Calculated properties

[rev-vdW-DF2] elementary step CH3OH* → CH3O* + H* on the Ru(0001) surface precovered by 1.9 chd nm⁻², 1.59 nm² cell, chd: 1,3-cyclohexadiene (remark: this method missed its lab check on clean surfaces' barriers): activation energy (E_a) relative to the adsorbed reactant state = 0.62 eV, transition-state energy relative to the separately adsorbed products = 1.19 eV
[optB88-vdW//rev-vdW-DF2] the reaction Ti(N(CH3)2)2Cl* → Ti(N(CH3)2)Cl* + N(CH3)2* on Si/Ti-terminated C54-TiSi2(131) (axes a < b < c) (remark: the same calculation in rev-vdW-DF2 missed its lab check): activation energy (E_a) relative to the adsorbed reactant state = 1.09 eV
[optB88-vdW//rev-vdW-DF2] reaction Ir(cod)(Cp)* → Ir(cyclo[CCH2CH2CHCHCH2CH2CH])(Cp)* + H* on Ir(211) precovered with 7.7 O per nm², 1.82 nm² cell, cod: 1,5-cyclooctadiene (remark: the same calculation in rev-vdW-DF2 missed its lab check on clean surfaces' barriers; the barrier may be too high, as the path starts above the reactants' lowest state; the barrier may be too low, as DFT didn't follow the whole path; DFT didn't follow the whole path): activation energy (E_a) relative to the adsorbed reactant state = 1.50 eV
[rev-vdW-DF2] the reaction C2H5* → CH3* + CH2* on Si-terminated HfSi(210) (axes b < c < a) (remark: this method missed its lab check): activation energy (E_a) relative to the adsorbed reactant state = 1.31 eV
[RPBE//rev-vdW-DF2] surface dissociation step RuO2* + * → RuO* + O* on Al/Ru-terminated RuAl(110): activation energy (E_a) relative to the adsorbed reactant state = 0.14 eV, TS energy vs. gas-phase reactant = -3.58 eV
[RPBE//rev-vdW-DF2] the reaction SiH3N(CH3)2* → N(CH3)2* + SiH3* on Mo/Si-terminated tetragonal MoSi2(110): activation energy (E_a) relative to the adsorbed reactant state = 0.78 eV, TS energy vs. gas-phase reactant = 0.24 eV
[rev-vdW-DF2] reaction Ni(dmap)2* → Ni(CH3N(CH3)CH2C(CH3)O)(dmap)* + H* on Ni/Si-terminated NiSi(111) precovered with 2.6 Si per nm², 1.54 nm² cell, dmap: 1-dimethylamino-2-propoxide (remark: this method missed its lab check on clean surfaces' barriers; the barrier may be too high, as the path starts above the reactants' lowest state): activation energy (E_a) relative to the adsorbed reactant state = 1.03 eV, TS energy vs. gas-phase reactant = -0.81 eV
[rev-vdW-DF2] reaction HCOOH* → HCO* + OH* on Rh(111) precovered with 1.9 (Cp) per nm², cell cross-section 1.57 nm^2 (remark: this method missed its lab check on clean surfaces' barriers; an adsorbed state may be short-lived): activation energy (E_a) relative to the adsorbed reactant state = 0.31 eV
[RPBE//rev-vdW-DF2] CH2CCH(ads) → CH2(ads) + CHC(ads) on mixed-terminated (Hf/N) HfN(100): activation energy (E_a) relative to the adsorbed reactant state = 1.38 eV
[RPBE//rev-vdW-DF2] surface dissociation step CHN(CH)CH2CHN* + * → CHN(CH)CHCHN* + H* on Co/Si-terminated CoSi2(110): activation energy (E_a) relative to the adsorbed reactant state = 0.82 eV
[r²SCAN+rVV10//rev-vdW-DF2] reaction SiCl4* → SiCl3* + Cl* on Si-terminated IrSi(011) (axes b < a < c) precovered with 2.5 CH2CHCH2 per nm², cell cross-section 1.57 nm^2 (remark: the same calculation in rev-vdW-DF2 missed its lab check on clean surfaces' barriers; the barrier may be too high, as the path starts above the reactants' lowest state): activation energy (E_a) relative to the adsorbed reactant state = 1.61 eV, TS energy vs. gas-phase reactant = 1.18 eV, transition-state destabilisation relative to the clean surface, both energies referenced to the gas (positive = less stable) = 0.89 eV
[r²SCAN+rVV10//rev-vdW-DF2] breakdown of CCHCH2CHCCHCO already adsorbed on platinum (111) into CHCCHCH2CHC* and CO* (remark: the same calculation in rev-vdW-DF2 missed its lab check): activation energy (E_a) relative to the adsorbed reactant state = 1.13 eV
[RPBE//rev-vdW-DF2] reaction Cu(CF3C(O)CC(CF3)O)(cod)* → Cu(cod)* + CF3C(O)CC(CF3)O* on Al/Cu-terminated θ-CuAl2(101), cod: 1,5-cyclooctadiene (remark: the saddle has no imaginary mode on a rigid slab): activation energy (E_a) relative to the adsorbed reactant state = 0.11 eV
[RPBE//rev-vdW-DF2] the reaction AlCpCl2* → AlCl2* + (Cp)* on Al-terminated Ni2Al3(10-11): activation energy (E_a) relative to the adsorbed reactant state = 0.54 eV, TS energy vs. gas-phase reactant = -0.92 eV
[rev-vdW-DF2] CH3CHC* → CH2CHC* + H*, Al/Cu-terminated η2-CuAl(001), axes b < c < a (remark: this method missed its lab check; the barrier may be too low, as DFT didn't follow the whole path): activation energy (E_a) relative to the adsorbed reactant state = 1.15 eV
[optB88-vdW//rev-vdW-DF2] Mo(C6H6)(CO)3* dissociation into Mo(CO)3* and C6H6* on Mo(110) with 9.1 preadsorbed CO per nm², cell cross-section 1.75 nm^2 (remark: the same calculation in rev-vdW-DF2 missed its lab check on clean surfaces' barriers; only an estimate, as no saddle converged): activation energy (E_a) relative to the adsorbed reactant state = 5.62 eV, TS energy vs. gas-phase reactant = 0.95 eV